DFT results

Q: What does r2SCAN+rVV10 give for Pb$_{24.7}$Ba$_{22.2}$Bi$_{2.5}$O$_{50.6}$ glass (remark: a learned potential made the glass)?
A: The density is 6.990 g/cm3, the Young's modulus E is 32.7 GPa, the avg. CN of cations is 4.31, the bond length averaged over all bonds is 2.510 Å and the formation energy E$_{f}$ is -1.94 eV per atom.

Q: What does r2SCAN with HSE06's shift give for Pb$_{20}$Zr$_{20}$O$_{60}$ glass (remark: a learned potential made the glass)?
A: The computed band gap energy by the Tauc method is 3.04 eV and the refractive index n at λ = 633 nm is 2.266.

Task: estimate the r2SCAN+rVV10 result for amorphous Al45Y30Si25 oxide (remark: a learned potential made the glass).
Answer: density 3.626 g/cm3, Young's modulus E 107 GPa, avg. CN of cations 4.89, bond length averaged over all bonds 1.971 Å and formation energy E$_{f}$ -3.36 eV per atom

Q: What does r2SCAN+rVV10 give for amorphous Si62B23Al15 oxide (remark: a learned potential made the glass)?
A: The density is 2.208 g/cm3, the Young's modulus E is 58.9 GPa, the avg. CN of cations is 3.77, the bond length averaged over all bonds is 1.590 Å and the formation energy E$_{f}$ is -2.89 eV per atom.

Q: What does r2SCAN+rVV10 give for Ga$_{33}$In$_{4.1}$Zn$_{3.7}$O$_{59.3}$ glass (remark: a learned potential made the glass)?
A: The density is 5.464 g/cm3, the Young's modulus E is 115 GPa, the avg. CN of cations is 4.68, the bond length averaged over all bonds is 1.930 Å and the formation energy E$_{f}$ is -1.95 eV per atom.

Task: estimate the r2SCAN with HSE06's shift result for amorphous P5Te50Se45 (remark: a learned potential made the glass).
Answer: refractive index n at λ = 1550 nm 4.174

Task: estimate the r2SCAN+rVV10 result for La$_{18.2}$Zr$_{11.3}$Hf$_{6.9}$O$_{63.6}$ glass (remark: a learned potential made the glass).
Answer: density 6.565 g/cm3, Young's modulus E 110 GPa, avg. CN of cations 6.58, bond length averaged over all bonds 2.307 Å and formation energy E$_{f}$ -3.74 eV per atom

Q: What does r2SCAN with HSE06's shift give for GeTeSeS glass (atomic ratio Ge:Te:Se:S = 40:10:5:45) (remark: a learned potential made the glass; this method failed a lab check: Tauc gap, between like materials)?
A: The computed band gap energy by the Tauc method is 1.39 eV.

Task: estimate the r2SCAN with HSE06's shift result for a-(Ta2O5)0.575(TiO2)0.425 (remark: a learned potential made the glass).
Answer: computed band gap energy by the Tauc method 4.45 eV and refractive index n at λ = 633 nm 2.158

Q: What does DFT-r2SCAN give for GeAsSbTe glass (atomic ratio Ge:As:Sb:Te = 7:7:23:63) (remark: a learned potential made the glass)?
A: The zero-frequency dielectric constant is 45.2.

Task: estimate the r2SCAN+rVV10 result for amorphous Sb60As8S32 (remark: a learned potential made the glass).
Answer: density 5.106 g/cm3, Young's modulus E 26.1 GPa, average coordination number 2.78, bond length averaged over all bonds 2.683 Å and formation energy E$_{f}$ -0.0246 eV per atom

Task: estimate the DFT-r2SCAN result for GeSiTeSe glass (atomic ratio Ge:Si:Te:Se = 20:5:30:45) (remark: a learned potential made the glass).
Answer: zero-frequency dielectric constant 12.7

Q: What does r2SCAN+rVV10 give for amorphous Ta50Bi35Ti15 oxide (remark: a learned potential made the glass)?
A: The density is 7.854 g/cm3, the Young's modulus E is 81.3 GPa, the avg. CN of cations is 5.80, the bond length averaged over all bonds is 2.095 Å and the formation energy E$_{f}$ is -2.62 eV per atom.

Task: estimate the a learned potential result for Si$_{27}$Sr$_{9.5}$O$_{63.5}$ glass.
Answer: density 2.862 g/cm3, atomic number density 66.13 atoms/nm³ and cation coordination number (average) 4.682

Q: What does DFT-r2SCAN give for La$_{9.4}$Ti$_{8.7}$Zr$_{8.7}$Hf$_{8}$O$_{65.1}$ glass (remark: a learned potential made the glass)?
A: The zero-frequency dielectric constant is 23.1.

Q: What does DFT-r2SCAN give for non-crystalline WNiTaP (atomic ratio W:Ni:Ta:P = 30:25:20:25) (remark: a learned potential made the glass)?
A: The density is 13.27 g/cm3, the average coordination number is 11.5, the bond length averaged over all bonds is 2.699 Å and the formation energy E$_{f}$ is -0.218 eV per atom.